1. Ag2CuSn (#31), (100)-oriented surface, film 4.6 angstroms in thickness: GGA-PBEsol specific surface energy 0.84 J m-2
2. NbP (#109), (110)-oriented surface, film 4.7 angstroms in thickness: LDA specific surface energy 2.44 J m-2